## ZnInGaSe4 (110) [I-4], terminated by a half-occupied layer of InSe2 over Se, from the bulk band edges
r2SCAN+rVV10 results
IP: 6.31 eV

## AgInTeS (110) [Cc], terminated by Te over In, from the bulk band edges
DFT-HSE06 results
IP: 5.69 eV

## Sm3InS6 [Pnnm], (010) surface, ending in Sm over S and S, from the bulk band edges
DFT-r2SCAN results
remark: 4f levels left out
IP: 5.05 eV

## Nd7S6Cl9 (100) [P2/c], terminated by a half-occupied layer of Cl over Cl and Nd, from the bulk band edges
r2SCAN+rVV10 results
remark: 4f levels left out
IP: 5.46 eV

## Ta2VF12 (010) [P-1], terminated by a half-occupied layer of F over Ta, a half-occupied layer of F and V, from the bulk band edges
r2SCAN+U+rVV10 results
IP: 6.15 eV

## α-NaFeO2-type SrHfN2 [R-3m], (21-34) surface, ending in SrHfN2 over SrHfN2, from the bulk band edges
DFT-HSE06 results
IP: 3.27 eV

## Ba3Sc2WO9 [P-3m1], (10-11) surface, ending in BaO over ScO2, from the bulk band edges
DFT-HSE06 results
IP: 6.13 eV

## Ag2InAlSe4 [I-4], (101) surface, ending in Ag over Se and Ag, from the bulk band edges
DFT-HSE06 results
IP: 6.07 eV

## Lu2Si2O7 (010) [P21/c], terminated by O over O and Lu, from the bulk band edges
DFT-r2SCAN results
IP: 7.59 eV

## MgMn2O4 (11-1) [Cm], terminated by a half-occupied layer of Mg over 2 O, from the bulk band edges
DFT-HSE06 results
IP: 5.33 eV

## baryte (BaSO4), (100)-oriented surface, terminated by BaO over 3 O, from the bulk band edges
DFT-r2SCAN results
IP: 5.79 eV

## Zr3SnO8 (111) [P-43m], terminated by O over 3 O, from the bulk band edges
DFT-HSE06 results
IP: 8.26 eV

## Mg2NiO3 (111) [C2/m], terminated by MgNiO2 over Mg2O2, from the bulk band edges
r2SCAN+U results
IP: 5.42 eV

## Ba2GaSbS5 (100) [Pnma], terminated by S over Sb, from the bulk band edges
r2SCAN+rVV10 results
IP: 6.22 eV

## BaZn2O3 (011) [Immm], terminated by a half-occupied layer of Ba over O, from the bulk band edges
DFT-r2SCAN results
IP: 3.11 eV

## Ba8V7O22 [C2/m], (001) surface, ending in Ba over O, from the bulk band edges
r2SCAN+U results
remark: The ionisation energy lies outside the usual range, so it may be wrong
IP: 1.67 eV

## β-K2SO4-type Rb2CoCl4 (001), terminated by Rb over 2 Cl, from the bulk band edges
DFT-HSE06 results
IP: 6.61 eV

## SnSe5 (001) [C2/m], terminated by Se over Sn, from the bulk band edges
DFT-HSE06 results
IP: 6.42 eV

## RbMg(CO3)F [P-62m], (11-20) surface, ending in 2 Rb over 2 O, from the bulk band edges
DFT-r2SCAN results
IP: 4.45 eV

## KBaFeO3 (021) [Cmce], terminated by BaFeO2 over K, from the bulk band edges
DFT-HSE06 results
IP: 4.30 eV

## Cu4Ga3AlSe8 (10-1) [P1], terminated by Cu2Ga2Se4 over Cu2GaAlSe4, from the bulk band edges
DFT-r2SCAN results
IP: 5.10 eV

## β-Ca2SiO4 [P21/c], (10-1) surface, ending in 2 O over O, from the bulk band edges
DFT-HSE06 results
IP: 6.92 eV

## GaBr2 (101) [Pnna], terminated by Ga over Br, from the bulk band edges
DFT-HSE06 results
IP: 6.70 eV

## Sr3Si4P6 (10-1) [P21/m], terminated by SrSi over 2 P, from the bulk band edges
DFT-r2SCAN results
IP: 3.02 eV

## Mg2HgCdSe4 (001) [I-42m], terminated by Cd (out of HgCd) over 2 Se, from the bulk band edges
r2SCAN+rVV10 results
IP: 5.98 eV

## GeSi7 (111) [P-43m], terminated by GeSi3 over 4 Si, from the bulk band edges
DFT-HSE06 results
IP: 5.09 eV

## CaC2 (001) [I4/mmm], terminated by C over Ca, from the bulk band edges
DFT-HSE06 results
IP: 6.84 eV

## Mg2CdZn2Te5 [I-4m2], (100) surface, ending in Mg2CdZn2Te5 over Mg2CdZn2Te5, from the bulk band edges
r2SCAN+rVV10 results
IP: 5.64 eV

## PbSb2O6-type MnSb2O6 (0001), terminated by a half-occupied layer of Mn over 3 O, from the bulk band edges
r2SCAN+U results
IP: 6.61 eV

## α-quartz SiO2 (01-11) [P3221], terminated by O over Si, from the bulk band edges
DFT-HSE06 results
IP: 9.22 eV
experiment: SiO2 (amorphous): ionisation energy = 9.4 eV

## CaLa2Cu2O6 (101) [I4/mmm], terminated by CuO over O, from the bulk band edges
DFT-HSE06 results
IP: 4.99 eV

## In2TiO5 [Pnma], (101) surface, ending in TiO2 over InO, from the bulk band edges
DFT-HSE06 results
IP: 7.72 eV